DFT results

Q: What does transition-state theory on HSE06-D3(BJ)//r2SCAN+rVV10 give for the reaction O-H* + Hf(NMe2)4 → O-Hf(NMe2)3* + HNMe2 (Hf(NMe2)4 = tetrakis(dimethylamido)hafnium) at a full inhibitor layer of bis(dimethylamino)dimethylsilane (bound by SiMe2(NMe2)2 + H* → SiC4H12N* + C2H7N; 0.7 per nm²) on methyl-terminated amorphous SiO2 with residual OH (2.8 Si-CH3 and 1.4 OH per nm²), a model of SiOCH (1.45 nm² cell, gas at 10 Pa) (remark: not checked against measurements; from a constrained structure, not a true saddle; one patch of a glass that a learned potential made; the slab may have a lower form; the top may be a constrained point on the way into the layer; with estimated vibrations)?
A: The activation energy for reaction out of the adsorbed state from the Arrhenius equation at 250 °C is 0.58 eV, the log10 k_fwd (k_fwd in s⁻¹, adsorbed reactant) at 250 °C is 4.3, the log kb (base 10, backward reaction, s⁻¹) at 250 °C is -0.7 and the log10 of the fraction of impinging molecules that react at 250 °C is -6.9.